Calculated properties

formula	space group	theory	result
InS<sub>2</sub>Se<sub>2</sub>Ta<sub>2</sub>	Imm2	DFT-r2SCAN	density of states at the Fermi energy including spin-orbit interaction 0.34 per eV per atom
triclinic C₁₂H₁₂BrIO₂	No. 2	r2SCAN+rVV10	E<sub>hull</sub> 215 meV per atom; E<sub>coh</sub> 4.74 eV/atom; crystal density 2.06 g/cm3; formation energy with SOC -0.131 eV/atom
KAgZnSe2	Cmme	r2SCAN+rVV10	average volume of potassium atoms by Bader partitioning 23.3 Å³; average volume of silver atoms by Bader partitioning 23.8 Å³; average volume of zinc atoms by Bader partitioning 13.8 Å³; average volume of selenium atoms by Bader partitioning 34.7 Å³
MnO<sub>6</sub>RuZn	P4<sub>2</sub>nm	r2SCAN+U	net magnetic moment μ 0.0 Bohr magnetons per atom
HSiTe	C2/m	r2SCAN+rVV10 shifted to the HSE06 gap	refractive index n at 16° from [100] (λ = 589 nm) 2.07; refractive index at 589 nm at 23° to the c axis 2.55; RI at 589 nm (along b) 2.83
BaInRhZn	R3m	DFT-r2SCAN	magnitude of e²qQ/h at the In site 9.90 MHz; position of the highest-frequency peak in the indium NQR spectrum 1.65 MHz
Ag<sub>2</sub>Ba<sub>2</sub>PSb	P-6m2	r2SCAN+rVV10 shifted to the HSE06 gap	n<sub>∞</sub> 3.38; electronic dielectric constant 11.4; refractive index n (λ = 589 nm) 4.68; long-wavelength refractive-index anisotropy 0.625; Δn at 589 nm 1.354; E<sub>onset</sub> (direct absorption, α = 1/μm) 1.10 eV
Al<sub>3</sub>BaGe	I4mm	DFT-r2SCAN	elastic shear modulus 30.2 GPa; Young's modulus E 76.6 GPa; Poisson ratio 0.27; crystal density 4.19 g/cm3; bulk modulus 54.3 GPa; universal elastic anisotropy index 1.6
Ba<sub>3</sub>GdO<sub>9</sub>Ru<sub>2</sub>	P6<sub>3</sub>/mmc	DFT-r2SCAN	magnitude of e²qQ/h at the Ru site 108 MHz; position of the highest-frequency peak in the ruthenium NQR spectrum 32.5 MHz
CaCl<sub>6</sub>NpRb	P-31c	r2SCAN+U	calculated band-gap energy 2.9 eV
NbRuIrZn	F-43m	DFT-r2SCAN	ε<sub>1</sub> at 633 nm 24; imaginary part of the dielectric function at 633 nm 29
CdCl<sub>6</sub>CrLi<sub>2</sub>	P1	r2SCAN+U	E<sub>hull</sub> 29 meV per atom; crystal density 3.07 g/cm3